| crystal | space group | case | theory | remark | result |
|---|---|---|---|---|---|
| LaCoGe | P4/nmm | (001) surface, slab: large | r2SCAN | - | adsorption energy of OH by r2SCAN -1.41 eV |
| La2Au5Ge3 | Ibam | (120) surface, slab: large | r2SCAN | - | adsorption energy of OH by r2SCAN -1.04 eV |
| MoNb2Ti3 | P21/m, monoclinic | - | r2SCAN | −2.72 eV and −2.79 eV on other faces | adsorption energy of OH by r2SCAN -2.502 eV |
| AuPd2 | C2/c, monoclinic | (001) facet | r2SCAN | - | adsorption energy of OH by r2SCAN 0.72 eV; adsorption energy of OOH by r2SCAN 3.85 eV; adsorption energy of OH less that of OOH by r2SCAN -3.135 eV |